First-principles data

LaMn₄Sb₁₂ in Im3̄, #204 was studied in r²SCAN, where its states at the Fermi level equals 0.40 per eV per atom.